DFT results

pristine MgO (100) facet, O atom (bonded to H and C, and to Mg of the surface; donating an H bond to O) of intact adsorbed hexafluoroacetylacetone (enol), surface coverage 0.71 nm⁻² | r2SCAN ΔSCF on r2SCAN+rVV10 geometries (remark: not checked against measurements; at best metastable, as a reacted form is lower; a bond of the surface opens) | O 1s XPS chemical shift vs. O bonded to H and C in gaseous hexafluoroacetylacetone: -3.51 eV | initial-state part of the O 1s shift (relative to O bonded to H and C in gaseous Hhfac): -2.59 eV | final-state (screening) part of the O 1s shift (relative to O bonded to H and C in gaseous Hhfac): -0.92 eV
β-Si3N4(0001) with 6.0 NH2 and 6.0 NH per nm², after adsorbing 0.7 HF per nm², 1.50 nm² cell | r2SCAN+rVV10 | vacuum level shift relative to the unmodified surface, referenced to the electrostatic potential deep in the slab: 0.26 eV